Calculated properties

amorphous InGaZnO_x (In/Ga/Zn molar ratio 4/1/1), O atom (bonded to 2 In and 2 Zn at 1.93 to 2.20 Å), defect-free, melt-quenched sample 4 by HSE06 on r²SCAN geometries (remark: such values missed their lab check; a learned potential made the glass) => C_Q(¹⁷O) 2.25 MHz
pristine RuAl (110) facet, surface Ru atom (bonded to H, 6 Al and 4 Ru; level with the adsorbate-free surface's top heavy atom) beside reacted HCl (split into Cl (on Al and Ru) and H (on Ru)), θ = 1.00 nm⁻² by r²SCAN on r²SCAN+rVV10 geometries (remark: other products may be lower) => Bader effective charge of ruthenium in the ground state -1.62 e, net Bader charge of the core-ionized ruthenium atom, core-hole charge included -1.48 e
HCOOH* → COOH* + H* on EtCp-precovered Ru(0001) (1.9 EtCp/nm²), supercell area of 1.59 nm² by rev-vdW-DF2 => dTS(C-H), breaking bond 1.35 Å, ν_imag of the transition state (magnitude, slab frozen) 266 cm⁻¹, net atomic Bader charges summed over the adsorbate in the transition state -0.64 e, zero-point energy contribution to the forward activation barrier -0.11 eV
dissociation of SiH2N(C(CH3)(NCH3))(CH3)* into Me-amd* and SiH2* on Co/Si-terminated CoSi(100), Me-amd: N,N'-dimethylacetamidinate by harmonic transition-state theory on rev-vdW-DF2 (remark: this method missed its lab check on barriers) => log10 of the forward rate constant in s⁻¹ at 200 °C 11.4, log10 of the forward rate constant in s⁻¹ at 300 °C 11.6, log10 of the forward rate constant in s⁻¹ at 400 °C 11.8, common logarithm of the rate constant of the back reaction in s⁻¹ per site, at 300 °C and unit coverages 9.5
gaseous CMe4, name: neopentane by ωB97M-V without VV10//ωB97X-D3(BJ) => dipole moment 0.00 D, isotropic static electronic polarizability 9.80 Å^3
Ta-doped Σ3 (111)[1-10] coherent twin grain boundary of fcc Cu, substitutional at Cu site, 3.01 solute atoms/nm² by r²SCAN (remark: the solute's site lies off the boundary plane) => min. Ta-Cu interatomic distance, d_min 2.53 Å, Bader partial charge on the Ta solute 1.14 e, normal expansion relative to the clean grain boundary 0.14 Å
Si-terminated C54 TiSi2(010) with one adsorbed F atom per cell, cut with its top layer 0.72 Å above the next (Ti) layer, 163 Å² surface cell, with a the shortest axis and c the longest by PBEsol + Boltzmann transport (remark: the same calculation in r2SCAN missed its lab check on pure metals; the bare face reconstructs in this cell) => non-specularity 1 − p of electron scattering (0 if specular) 0.506, current-direction-averaged slope of film resistivity versus inverse thickness per surface, thick-film limit 9.80 μΩ cm nm, thickness-normalized surface resistivity contribution, Δρ·t per surface, thick film, [100] current direction 6.89 μΩ cm nm, thickness-normalized surface resistivity contribution, Δρ·t per surface, thick film, [001] current direction 12.85 μΩ cm nm, σ_diff per defect 13.7 Å², surface-defect resistivity increase times thickness, referred to the clean surface, per 1 nm⁻² of defects 2.65 μΩ cm nm
wurtzite GaN containing 33.3 at.% indium relative to total cations, ε = +3% (biaxial), (0001) film, Ga32In16N48 SQS supercell, collective wurtzite-to-wurtzite inversion via the layered-hexagonal geometry by LDA (remark: the same calculation in r2SCAN+rVV10 missed its lab check; real films switch at far lower fields) => ideal coercive field from the steepest point of the switching energy profile, forward 30.6 MV/cm, intrinsic coercive field for backward switching, from the steepest slope of the energy path 30.8 MV/cm